Ba$_{2}$Cu$_{2}$Cd$_{2}$Te$_{5}$ (P1) by hybrid DFT (HSE06) -> mean atomic volume 32.2 Å3/atom
NbV$_{3}$Mo$_{2}$Si$_{2}$ (Pmm2) by hybrid DFT (HSE06) -> calculated energy band gap 0.00 eV
C$_{13}$H$_{6}$F$_{3}$I$_{2}$N (P2$_{1}$2$_{1}$2$_{1}$), at 4 GPa by B1WC -> calculated energy band gap 2.78 eV
AuCu$_{5}$Sn$_{6}$ (C2/m) by DFT (PBEsol) -> mean atomic volume 19.0 Å3/atom